Calculated properties

With r2SCAN meta-GGA, we obtain for an N dangling-bond site backed by two Si with H added, close to the Si3N4/polar-GaN interfaces (3.3 Å into the amorphous Si3N4 from interface 1, the Ga face, (0001), of GaN against Si3N4) (remark: one site in one model; a lower structure may be missing; a form with H as a separate proton is probably lower; not checked against measurements) a H passivation (binding) energy vs. interstitial H at 1.8 Å depth in amorphous Si3N4, EF − EV = 0 in GaN, positive if bound of -0.45 eV.